## TiTc₂Si (titanium technetium silicide) (Fm-3m, no. 225), (110) slab
r2SCAN results
surface energy: 2.3 J/m^2

## GaSn7 (P-43m), (100) surface
r2SCAN results
surface energy: 0.7 J/m^2

## Al₂LiAsS₂ (I-4m2, no. 119), (001) slab
r2SCAN results
surface energy: 0.5 J/m^2

## NaGeTe₂ (P2/m, no. 10), (111) slab
r2SCAN results
remark: perhaps lowered by a distortion
surface energy: 0.2 J/m^2

## AlIr₂ReY₄CaH₂₄ (R3m, no. 160), (0001) slab
r2SCAN results
remark: may be polar
surface energy: 0.9 J/m^2

## Sc3Os2IrGe2B (Amm2), (131) surface
r2SCAN results
surface energy: 2.0 J/m^2

## Rh₂Te (rhodium telluride) (I4/mmm, no. 139), (111) slab
r2SCAN results
surface energy: 1.0 J/m^2

## Pb₂Ta₂CS₂ (R-3m, no. 166), (0001) slab
r2SCAN+rVV10 results
surface energy: 0.3 J/m^2

## Ag2InGaTe4 (I-4), (101) surface
r2SCAN results
surface energy: 0.3 J/m^2

## Ba₂PtTiO₆ (barium platinum titanium oxide) (Fm-3m, no. 225), (211) slab
r2SCAN results
remark: may be polar
surface energy: 2.1 J/m^2

## Sc₆O₅N (Pmmm, no. 47), (010) slab
r2SCAN results
surface energy: 1.2 J/m^2

## Sc₂SbTe (R-3m, no. 166), (10-17) slab
r2SCAN+rVV10 results
surface energy: 0.8 J/m^2